{"formula": "EtCp loss from adsorbed Al(N(CH3)2)(EtCp) to give Al(N(CH3)2)* + EtCp* on Al/Ru-terminated RuAl(110)", "xc": "harmonic transition-state theory on r2SCAN+rVV10//rev-vdW-DF2", "remark": "the same calculation in rev-vdW-DF2 missed its lab check on barriers; an adsorbate's ring lies on the surface, and has nearly left its metal; the barrier may be far too high, as the top wasn't joined to the reactant; no saddle, as the path falls straight to the products; the slab's lower magnetic state isn't used", "log10 of the forward rate constant in s⁻¹ (200 °C)": 12.9, "log10 of the forward rate constant in s⁻¹ (300 °C)": 13.1, "log10 of the forward rate constant in s⁻¹ (400 °C)": 13.1}
{"formula": "amorphous Si3N4 functionalized with NH2 (4.3/nm²) and NH (4.3/nm²)", "case": "etch step (*N)2Si(OH)2 + H2O(g) + H2O(g) → (*N)Si(OH)3 + *NH + H2O(g) (H2O breaking the Si-N back bond, with a second H2O as the proton's relay; once the site has reacted with 1 H2O), at the Si that starts bonded to O at 1.65, O at 1.66, N at 1.74 and N at 1.74 Å, whose 1.74 Å bond breaks, 1.16 nm² cell", "xc": "transition-state theory on r2SCAN+rVV10", "remark": "this method missed its lab check on barriers; its edge-sharing tetrahedra may be unusually reactive; one patch of a glass that a learned potential made; one site of one small amorphous model; the surface is metastable, as it has a lower form", "log10 of the rate constant of crossing the barrier in s⁻¹ (from the adsorbed state, 25 °C)": -10.7, "log10 of the rate constant of crossing the barrier in s⁻¹ (from the adsorbed state, 250 °C)": -0.5, "log10 of the rate constant of crossing the barrier in s⁻¹ (from the adsorbed state, 600 °C)": 4.9}